compound	symmetry	case	method	surface energy per unit area [J/m^2]
rhombohedral BaSn3S4 (01-15)	R-3m, No. 166	-	r²SCAN+rVV10	0.27
orthorhombic LiCN (010)	Pnma, No. 62	-	DFT (r2SCAN)	0.17
L10 MnIr (201)	-	-	DFT (r2SCAN)	2.62
tetragonal Fe2B	I4/mcm	(332) surface	DFT (r2SCAN)	2.83
Y2CoRu3	R-3m	(10-11) surface	DFT (r2SCAN)	1.91
orthorhombic CoGaSn (102)	Pnma, No. 62	-	DFT (r2SCAN)	1.00
orthorhombic Y4NiGe8 (001)	Pmm2, No. 25	no spin	DFT (r2SCAN)	1.10
tetragonal HfNi2Al5 (101)	I4/mmm, No. 139	no spin	DFT (r2SCAN)	1.84
hydrophilite (CaCl2)	-	(010) face	DFT (r2SCAN)	0.32
hexagonal CoRuGa (10-12)	P63/mmc, No. 194	-	DFT (r2SCAN)	1.59
Nb3Mn3C	I41md	(211) surface	DFT (r2SCAN)	2.65
tetragonal Zr2Zn (101)	I4/mmm, No. 139	-	DFT (r2SCAN)	1.84